Computed values

crystal, symmetry, case, functional, remark, result
Ni₃Cs₂S₄, P6₃/mmc, Hᵢ, r²SCAN+rVV10 with HSE06 band edges, -, unpaired electrons (charge +1) 0.00; unpaired electrons (charge 0) 1; unpaired electrons (charge -1) 2
C, Fd3̄m, Te_C, r²SCAN with HSE06 band edges, -, unpaired electrons (charge +2) 0.00; unpaired electrons (charge +1) 1; unpaired electrons (charge 0) 0.00; unpaired electrons (charge -1) 1
rhombohedral MoS₂, -, "F_S, Wyck. 3a, frac. coords. 0 0 0.42", r²SCAN+rVV10 with HSE06 band edges, -, unpaired electrons (charge +1) 0.00; unpaired electrons (charge 0) 1; unpaired electrons (charge -1) 0.00
Mg2GeO4, Pnma, "Al on Mg's site, site 4c at 0.22 0.25 0.49", r²SCAN with HSE06 band edges, further charges may be stable, unpaired electrons (charge +1) 0.00; unpaired electrons (charge 0) 1
Bi₂NdO₄I, P4/mmm, Te_I, r²SCAN with HSE06 band edges, -, unpaired electrons (charge +1) 2; unpaired electrons (charge 0) 1; unpaired electrons (charge -1) 0.00
Mg₃TeSe₂, Cc, F_Te, r²SCAN+rVV10 with HSE06 band edges, -, unpaired electrons (charge +1) 0.00; unpaired electrons (charge 0) 1; unpaired electrons (charge -1) 0.00
InLaS₃, Pnma, Cr_In, r²SCAN with HSE06 band edges, -, unpaired electrons (charge +2) 3; unpaired electrons (charge 0) 3
YOF, P2₁/c, V_F, r²SCAN with HSE06 band edges, further charges may be stable, unpaired electrons (charge +1) 0.00; unpaired electrons (charge 0) 1; unpaired electrons (charge -1) 0.00
Zn₂MgO₃, Imm2, "N_O, Wyckoff position 4d (0, 0.17, 0.75)", r²SCAN with HSE06 band edges, -, unpaired electrons (charge +1) 2; unpaired electrons (charge 0) 1; unpaired electrons (charge -1) 0.00
Y₂C₃O₉, I2₁3, Yᵢ, r²SCAN with HSE06 band edges, further charges may be stable, unpaired electrons (charge +3) 0.00; unpaired electrons (charge +1) 0.00; unpaired electrons (charge 0) 1; unpaired electrons (charge -1) 0.00; unpaired electrons (charge -3) 0.00
rock-salt MgSe, -, Zn_Mg, r²SCAN with HSE06 band edges, -, unpaired electrons (charge +1) 1; unpaired electrons (charge 0) 0.00
wurtzite-stannite CdCu₂GeS₄, Pmn2₁, Ge_Cu, r²SCAN with HSE06 band edges, further charges may be stable, unpaired electrons (charge +2) 1; unpaired electrons (charge +1) 0.00